Simulation summary

Al3P2As in Pmn21
functional: r2SCAN+D3(BJ)
remark: doubtful: it includes the strain energy of another functional's geometry
heat of formation: -0.68 eV/atom

As1 Cu1 Mg1 in P4/nmm
functional: SevenNet-l3i5 (machine-learned potential)
heat of formation: -0.36 eV/atom

A15 Nb<sub>3</sub>Au
functional: PBE
heat of formation: -0.11 eV/atom

vacancy-ordered double perovskite Cs<sub>2</sub>TeCl<sub>6</sub>
functional: PBE
heat of formation: -1.36 eV/atom

C1 O2 in P3<sub>1</sub>21
functional: r2SCAN
remark: doubtful: it includes the strain energy of another functional's geometry
heat of formation: -0.84 eV/atom

Al1 Ga2 N3 in Immm
functional: LDA
remark: doubtful: it includes the strain energy of another functional's geometry
heat of formation: -0.79 eV/atom

Hf1 Se4 Zr1 in C2/m
functional: r2SCAN+rVV10
remark: doubtful: it includes the strain energy of another functional's geometry
heat of formation: -1.56 eV/atom

Hf1 N3 Zr2 in P-3m1
functional: PBE
remark: doubtful: it includes the strain energy of another functional's geometry
heat of formation: -1.94 eV/atom

Bi1 Ge2 Sb1 Se5 in Cm
functional: r2SCAN
remark: doubtful: it includes the strain energy of another functional's geometry
heat of formation: -0.22 eV/atom

anatase-type SnO2 in I41/amd
functional: LDA
heat of formation: -1.97 eV/atom
measured: SnO2 (tetragonal, P42/mnm): formation enthalpy = -577.63 kJ/mol (298 K)

Al1 In3 P2 Sb2 in Fmm2
functional: LDA
remark: doubtful: it includes the strain energy of another functional's geometry
heat of formation: -0.15 eV/atom

MgZnCl4 in P2/m
functional: PET-MAD-S 1.6+D3(BJ) (machine-learned potential)
heat of formation: -1.81 eV/atom